Calculated properties

[WC] ZrPdSi (space group P-62m) (remark: doubtful: it includes the strain energy of another functional's geometry): relative energy E_rel (reference: Pnma structure) = 48.83 meV per atom
[GGA-PBEsol] Al3In5PSb7 (space group Pmm2, No. 25): cell volume per atom = 31.2 Å³/atom
[r²SCAN] RuPbO3 (space group P63/mmc, No. 194): cell volume per atom = 12.6 Å³/atom
[PET-OMat-S (machine-learned potential)] Cu6Ni (space group R-3, No. 148): lowest Γ-point phonon frequency excluding acoustic modes (imaginary reported as negative) = 144.8 cm-1
[PBE0] NaBrF2 (space group R-3m, No. 166), at 10 GPa: calculated energy band gap = 3.20 eV
[r²SCAN] Pd2Si3 (space group P63/mmc, No. 194), keeping the Pd2Ge3 lattice: mean density of states in a window of roughly ±0.2 eV centred on E_F = 0.301 states/eV per atom
[DFT-LDA] HfH2Se2 (space group C2/m, No. 12) (remark: doubtful: it includes the strain energy of another functional's geometry): heat of formation = -0.79 eV per atom
[r²SCAN] AlAuS2 (space group P42/m, No. 84): θ_D^el = 145.4 K
[optB88-vdW] Ti3Br2Cl4 (space group P3m1, No. 156): calculated minimum direct band gap = 0.620 eV
[HSE] TiO2(B) (space group C2/m, No. 12), [100] axis strained by +1%, remaining dimensions unchanged: calculated energy band gap = 4.34 eV [lab value: TiO2 (TiO2 (B), C2/m): band gap = 3.0 eV (n-type)]
[r²SCAN+D3(BJ)] CH4N2O (space group P21212), at 2 GPa: cell volume per atom = 7.3 Å³/atom
[GGA-PBEsol] face-centered cubic Au, +0.75% (111) biaxial strain: mean density of states in a window of roughly ±0.2 eV centred on E_F = 0.286 states/eV per atom, ⟨v_F⟩ = 13.37 10⁵ m/s, mean in-plane stress (negative in compression) = 0.877 GPa
[GGA-PBEsol] Si5Se7 (space group C2/m, No. 12): mean first-shell distance at the Si site = 2.707 Å
[r²SCAN] TiP (space group I41md, No. 109): ρ = 4.182 g/cm³, mean distance to the closest neighbouring atom = 2.512 Å, a = 3.304 Å, c-axis lattice parameter = 11.47 Å, mean distance between the titanium site and the 6 closest atoms = 2.525 Å [lab value: TiP (phase not stated): density = 4.08 g/cm³ (hexagonal)]
[HISS] K5AgO2Se (space group P4/mmm): elastic constant C13 = 17.17 GPa, elastic constant C33 = 60.19 GPa, elastic constant C44 = 8.16 GPa, Hill-averaged Poisson ratio = 0.304, longitudinal sound speed in the polycrystalline material = 3.986 km/s, v_t (polycrystal) = 2.116 km/s
[GGA-PBEsol] TiTa2Si3C6 (space group P3m1, No. 156): calculated energy band gap = 0.00 eV
[r²SCAN] wolframite-type WNiO4: shortest bond length from O to its first coordination sphere = 1.812 Å, longest O bond length in the first coordination shell = 2.117 Å
[PET-OMat-S (machine-learned potential)] Ga7N5P2 (space group R3m, No. 160): elastic constant C44 = 63.91 GPa, Hill-averaged Poisson ratio = 0.256, empirically estimated Vickers hardness = 10.64 GPa, longitudinal sound speed in the polycrystalline material = 6.402 km/s, v_t (polycrystal) = 3.667 km/s, θ_D^el = 502.8 K
[AK13] BeNa2GeSb2 (space group P3m1, No. 156): mean clamped-ion dielectric constant = 8.345, optical absorption threshold at 10 per micron = 2.192 eV, R(589 nm) = 33.19 %, n(589 nm) = 3.684, imaginary part of the refractive index at 589 nm = 0.343, n(193 nm) = 1.408
[DFT-LDA] C7H4BrNS (space group P21, No. 4): CBM effective mass = 2.72 m0
[r²SCAN] FeCoMn (space group Pnma), +2% uniaxial strain along [010]: longest Fe bond length in the first coordination shell = 2.450 Å, mean transverse strain ε_trans = -0.417 %
[PET-OMAD-S (machine-learned potential)] AlIn5N4Sb2 (space group P3m1, No. 156): cell volume per atom = 18.8 Å³/atom
[r²SCAN] Mg2Au2Ca3Sb4 (space group P-3m1, No. 164): cell volume per atom = 27.0 Å³/atom
[r²SCAN] GeSc2S2Te2 (space group Imm2, No. 44), uniaxially strained by -0.75% along [010]: cell volume per atom = 25.0 Å³/atom